Crystal  Case  Method  Remark  Quadrupole coupling C_Q of ⁷¹Ga [MHz]  Field-gradient asymmetry η
a-InGaZnO (In:Ga:Zn = 1:2:1)  Ga atom (bonded to 5 O at 1.88 to 2.01 Å), undefected host, quenched structure no. 5  DFT (r2SCAN)  such values missed their lab check; a learned potential made the glass  20.0  0.04